Computed values

With HSE06 on r²SCAN geometries, we obtain for an O atom (bonded to 2 In and 2 Zn at 1.94 to 2.25 Å) in amorphous indium gallium zinc oxide with an atomic ratio of In:Ga:Zn = 2:1:2 (pristine, quenched model 2) (remark: such values missed their lab check; a learned potential made the glass) a C_Q(¹⁷O) of 1.91 MHz.
With HSE06 on r²SCAN geometries, we obtain for an O atom (bonded to 2 In and 1 Ga; 2.53 Å from the defect) at interstitial H (charge -1; as a hydroxyl; nearest metals Ga at 2.4 Å, Zn at 2.5 Å, Ga at 3.1 Å, Ga at 3.6 Å and Zn at 3.6 Å) in low-density a-InGaZnO4 model with ρ = 5.24 g·cm⁻³ (remark: such values missed their lab check; a learned potential made the glass; it may ionize in a larger cell; metals trap two of the electrons, and in HSE06 such forms are almost never as stable as charge +1; includes a lasting rearrangement of the glass) a C_Q(¹⁷O) of -5.38 MHz.
With HSE06 on r²SCAN geometries, we obtain for an O atom (bonded to 1 In and 3 Zn; 2.74 Å from the defect) at an O vacancy holding two H (charge 0; as two H on metals; the missing O was bonded to 1 In and 2 Zn; nearest metals Zn at 2.2 Å, In at 2.2 Å, Zn at 2.4 Å, In at 2.9 Å and Zn at 3.2 Å) in amorphous indium gallium zinc oxide with an atomic ratio of In:Ga:Zn = 2:1:3 (remark: such values missed their lab check; a learned potential made the glass) a C_Q(¹⁷O) of -1.26 MHz.
With LAK on r²SCAN geometries, we obtain for an O atom (bonded to 3 In; 3.03 Å from the defect) at interstitial H (charge +1; as a hydroxyl; nearest metals In at 2.7 Å, In at 2.7 Å, In at 2.7 Å, In at 2.8 Å and In at 2.9 Å) in am-In2O3 (remark: such values missed their lab check; a learned potential made the glass) a C_Q(¹⁷O) of 4.14 MHz.
Calculations on an O atom (bonded to 4 Ga; 3.59 Å from the defect) at interstitial H (charge -1; as H on metal; nearest metals Ga at 1.6 Å, Ga at 2.5 Å, Ga at 2.6 Å, Ga at 2.8 Å and Ga at 3.7 Å) in amorphous Ga2O3 with LAK on r²SCAN geometries (remark: such values missed their lab check; a learned potential made the glass; usually not the lowest form at this charge; includes a lasting rearrangement of the glass) yield a C_Q(¹⁷O) of -2.52 MHz.
Calculations on an O atom (bonded to 3 In and 1 Ga; 3.32 Å from the defect) at an O vacancy (charge 0; the missing O was bonded to 2 In and 1 Ga; nearest metals In at 1.8 Å, In at 2.3 Å, Ga at 2.6 Å, Ga at 3.0 Å and Ga at 3.3 Å) in amorphous indium gallium zinc oxide with an atomic ratio of In:Ga:Zn = 3:2:1 with r²SCAN (remark: such values missed their lab check; a learned potential made the glass; it may ionize in a larger cell) yield a C_Q(¹⁷O) of -3.41 MHz and an asymmetry parameter of the nuclear quadrupole interaction of 0.35.
With HSE06 on r²SCAN geometries, we obtain for an O atom (bonded to 3 In; to 3 In and 1 Ga without the defect; 3.17 Å from the defect) at an O vacancy holding one H (charge +1; as H on metal; the missing O was bonded to 3 In and 1 Zn; nearest metals In at 1.9 Å, In at 2.5 Å, In at 2.5 Å, Zn at 2.6 Å and In at 3.3 Å) in amorphous In-Ga-Zn oxide (In:Ga:Zn = 5:1:3) (remark: such values missed their lab check; a learned potential made the glass; includes a lasting rearrangement of the glass) a C_Q(¹⁷O) of 3.56 MHz.
Calculations on an O atom (bonded to 2 In and 1 Zn at 1.89 to 2.12 Å) in amorphous indium gallium zinc oxide with an atomic ratio of In:Ga:Zn = 2:1:1 (pristine, quenched model 7) with r²SCAN with semicore states (remark: such values missed their lab check; a learned potential made the glass) yield a C_Q(¹⁷O) of 4.06 MHz.